First-principles data

* N3SO2F in Cc, at 1.5 GPa: LDA calculated minimum direct band gap 4.252 eV